Crystal & Case & Theory & Remark & Minimum Zn–Zn distance within the cluster [angstrom] & d_min to surface N [angstrom] & Cluster charge by Bader (QTAIM) partitioning [e] & m_s of the cluster (Hirshfeld, net) [μ_B] & Adhesion energy of the cluster to the support, without cluster relaxation energy (positive = attractive) [eV] \\
\hline
Zn_3 cluster on β-Si3N4(10-10) with 4.5 NH2 and 4.5 NH groups per nm² & energetically preferred 3D or upright adsorption geometry & r2SCAN+rVV10 & may include a change of the surface itself & 2.61 & 2.17 & -0.02 & 0.0 & 0.77 \\